{"formula": "Ag2ZnSiO4", "sg": "Pc", "case": "neutral O vacancy", "xc": "r2SCAN meta-GGA", "change in total supercell magnetisation on introducing a vacancy [μB]": 0.00}
{"formula": "SrLa3Al4O12", "sg": "#229", "case": "neutral O vacancy (V_O)", "xc": "r2SCAN meta-GGA", "change in total supercell magnetisation on introducing a vacancy [μB]": 0.00}
{"formula": "RhCu9Al8", "sg": "#166", "case": "neutral Cu vacancy (V_Cu)", "xc": "r2SCAN meta-GGA", "change in total supercell magnetisation on introducing a vacancy [μB]": 0.00}
{"formula": "Ti7MoN8", "sg": "P4/mmm", "case": "neutral N vacancy", "xc": "r2SCAN meta-GGA", "change in total supercell magnetisation on introducing a vacancy [μB]": 0.00}